{"formula": "β-LaSc3(BO3)4", "sg": "R32", "xc": "r2SCAN", "κL along the highest-κ direction at room temperature (r2SCAN, BTE) [W/m-K]": 2.88}
{"formula": "lanthanum yttrium sulfide La3YS6", "sg": "R-3", "xc": "r²SCAN+rVV10", "κL along the highest-κ direction at room temperature (r2SCAN, BTE) [W/m-K]": 3.94}
{"formula": "SnGe4Te4Se", "sg": "R3m", "xc": "r²SCAN+rVV10", "κL along the highest-κ direction at room temperature (r2SCAN, BTE) [W/m-K]": 2.95}
{"formula": "InGeTe", "sg": "R-3m", "case": "temperature: 300, grain: 1", "xc": "r²SCAN+rVV10", "remark": "without scattering by electrons", "κL along the highest-κ direction at room temperature (r2SCAN, BTE) [W/m-K]": 13.42, "r2SCAN-BTE orientationally averaged lattice thermal conductivity at room temperature in the isotopically pure limit [W/m-K]": 10.04, "r2SCAN phonon thermal conductivity in the a direction at room temperature from Boltzmann transport theory [W/m-K]": 13.42, "κ_lat,b (300 K, BTE, r2SCAN) [W/m-K]": 13.42}
{"formula": "Cd2GeSiP4", "sg": "I-4", "xc": "r2SCAN", "κL along the highest-κ direction at room temperature (r2SCAN, BTE) [W/m-K]": 13.32}
{"formula": "Y3ONS2", "sg": "C2/m", "xc": "r2SCAN", "κL along the highest-κ direction at room temperature (r2SCAN, BTE) [W/m-K]": 11.18}
{"formula": "ZnAlSbTe", "sg": "Pmn2_1", "case": "temperature: 300", "xc": "r²SCAN+rVV10", "κL along the highest-κ direction at room temperature (r2SCAN, BTE) [W/m-K]": 16.32, "r2SCAN-BTE orientationally averaged lattice thermal conductivity at room temperature in the isotopically pure limit [W/m-K]": 15.89, "r2SCAN BTE 4ph share of heat-carrying phonon scattering at room temperature [%]": 14.3, "phonon MFP at 50% of cumulative κL at room temperature from the Boltzmann transport equation with r2SCAN [nm]": 263.5, "r2SCAN phonon thermal conductivity in the a direction at room temperature from Boltzmann transport theory [W/m-K]": 16.32, "κ_lat,b (300 K, BTE, r2SCAN) [W/m-K]": 15.10}
{"formula": "magnesium cadmium telluride MgCd2Te3", "sg": "Cc", "xc": "r2SCAN", "κL along the highest-κ direction at room temperature (r2SCAN, BTE) [W/m-K]": 4.15, "r2SCAN isotope effect P = (κ_pure − κ_nat)/κ_nat on the lattice thermal conductivity at room temperature [%]": 1.16}